{"compound": "rocksalt TiC", "space_group": "Fm-3m", "method": "PBEsol", "electronic DOS in a window of about ±0.4 eV centered on the Fermi energy [states/eV per atom]": 0.159}
{"compound": "Cu3ZnAl2", "space_group": "Imma", "system": "neutral Zn-on-Cu antisite (14-fold site), 24-atom cell", "method": "SOGGA", "electronic DOS in a window of about ±0.4 eV centered on the Fermi energy [states/eV per atom]": 0.213}
{"compound": "ScCoTiSi2", "space_group": "C2/m", "system": "Mn substituting for Co, 1 in 6", "method": "PBEsol", "electronic DOS in a window of about ±0.4 eV centered on the Fermi energy [states/eV per atom]": 0.667}
{"compound": "Y2RuIr3Si4", "space_group": "C222", "system": "Sb_Si defect (site 2 of 3), 1 in 12", "method": "HSE06", "electronic DOS in a window of about ±0.4 eV centered on the Fermi energy [states/eV per atom]": 0.358}
{"compound": "NiAs-type SnCu", "system": "Fe_Sn defect, 1 in 16", "method": "PBEsol", "electronic DOS in a window of about ±0.4 eV centered on the Fermi energy [states/eV per atom]": 0.396, "spin polarization ratio near the Fermi energy [%]": -20.17, "total magnetic moment per cell [μB]": 3.241, "highest spin magnetic moment among all atomic sites [μB]": 3.103}
{"compound": "Ni3Bi2Se2", "space_group": "C2/m", "system": "neutral Se_Bi defect (site 1 of 2), 28-atom cell", "method": "HSE06", "electronic DOS in a window of about ±0.4 eV centered on the Fermi energy [states/eV per atom]": 0.267}
{"compound": "PdNiGe", "space_group": "P4/nmm", "system": "Mo_Ni defect, 1 in 8", "method": "r2SCAN", "electronic DOS in a window of about ±0.4 eV centered on the Fermi energy [states/eV per atom]": 0.435}
{"compound": "FePtCu2", "space_group": "I-4m2", "system": "neutral Pt_Cu defect (site 1 of 2), 32-atom cell", "method": "r²SCAN+rVV10", "electronic DOS in a window of about ±0.4 eV centered on the Fermi energy [states/eV per atom]": 0.545, "spin polarization ratio near the Fermi energy [%]": -51.64, "highest spin magnetic moment among all atomic sites [μB]": 3.344}
{"compound": "BaZnGa2Al", "space_group": "I-4m2", "system": "neutral Al_Zn defect, 25-atom cell", "method": "HSE06", "electronic DOS in a window of about ±0.4 eV centered on the Fermi energy [states/eV per atom]": 0.247}
{"compound": "Pd5Sn", "space_group": "R32", "method": "PBEsol", "electronic DOS in a window of about ±0.4 eV centered on the Fermi energy [states/eV per atom]": 0.756, "Voigt–Reuss–Hill shear modulus [GPa]": 51.84, "Hill Young's modulus EH [GPa]": 142.4, "elastic constant C11 [GPa]": 271.3, "elastic constant C12 [GPa]": 167.1, "elastic constant C13 [GPa]": 131.4}
{"compound": "Mn2Cu2N", "space_group": "P4/mmm", "method": "optB86b-vdW", "electronic DOS in a window of about ±0.4 eV centered on the Fermi energy [states/eV per atom]": 0.670, "spin polarization ratio near the Fermi energy [%]": -39.08, "highest spin magnetic moment among all atomic sites [μB]": 3.715}
{"compound": "Sc2SbS", "space_group": "R3m", "system": "neutral Sc vacancy (site 2 of 2), 28-atom cell", "method": "MS1", "electronic DOS in a window of about ±0.4 eV centered on the Fermi energy [states/eV per atom]": 0.543}
{"compound": "Fe2Co3Si3", "space_group": "Amm2", "method": "HISS", "electronic DOS in a window of about ±0.4 eV centered on the Fermi energy [states/eV per atom]": 0.241, "spin polarization ratio near the Fermi energy [%]": -14.94, "highest spin magnetic moment among all atomic sites [μB]": 2.927}
{"compound": "Ti5VAu2", "space_group": "P-4m2", "system": "neutral Au-on-V antisite, 32-atom cell", "method": "PBEsol", "electronic DOS in a window of about ±0.4 eV centered on the Fermi energy [states/eV per atom]": 1.015}
{"compound": "ZrPtIn", "space_group": "F-43m", "system": "Ni_Pt defect, 1 in 8", "method": "LDA", "remark": "doubtful: the average over energy may be far from the value at the Fermi level itself, and can even change the other way", "electronic DOS in a window of about ±0.4 eV centered on the Fermi energy [states/eV per atom]": 1.183}
{"compound": "fcc Fe", "system": "Ge_Fe defect, 1 in 27", "method": "r2SCAN", "electronic DOS in a window of about ±0.4 eV centered on the Fermi energy [states/eV per atom]": 0.818, "spin polarization ratio near the Fermi energy [%]": -68.14, "highest spin magnetic moment among all atomic sites [μB]": 2.904}
{"compound": "Ti5Mo3", "space_group": "Pmm2", "method": "PBEsol", "electronic DOS in a window of about ±0.4 eV centered on the Fermi energy [states/eV per atom]": 1.429}
{"compound": "Ag5Cu4", "space_group": "P-3m1", "method": "HSE06", "electronic DOS in a window of about ±0.4 eV centered on the Fermi energy [states/eV per atom]": 0.237}
{"compound": "ZrPd3Ge2", "space_group": "Pmc21", "method": "HSE06", "electronic DOS in a window of about ±0.4 eV centered on the Fermi energy [states/eV per atom]": 0.408}
{"compound": "Ti4Ir7Si6", "space_group": "Im-3m", "system": "Nb substituting for Ti, 1 in 8", "method": "r2SCAN", "electronic DOS in a window of about ±0.4 eV centered on the Fermi energy [states/eV per atom]": 0.741}
{"compound": "CrGaAl2", "space_group": "I4/mmm", "system": "neutral Cr_Ga defect, 32-atom cell", "method": "optB88-vdW", "electronic DOS in a window of about ±0.4 eV centered on the Fermi energy [states/eV per atom]": 0.500, "spin polarization ratio near the Fermi energy [%]": 10.91, "total magnetic moment per cell [μB]": 2.615, "highest spin magnetic moment among all atomic sites [μB]": 2.575}
{"compound": "HfTi3Nb2N6", "space_group": "P4/mmm", "system": "Zr_Hf defect, 1 in 4", "method": "HSE06", "electronic DOS in a window of about ±0.4 eV centered on the Fermi energy [states/eV per atom]": 0.335}
{"compound": "TaW3Se6Te2", "space_group": "P3m1", "method": "optB88-vdW", "electronic DOS in a window of about ±0.4 eV centered on the Fermi energy [states/eV per atom]": 0.238}
{"compound": "Y3NiAl3", "space_group": "P-1", "method": "optB88-vdW", "electronic DOS in a window of about ±0.4 eV centered on the Fermi energy [states/eV per atom]": 0.919}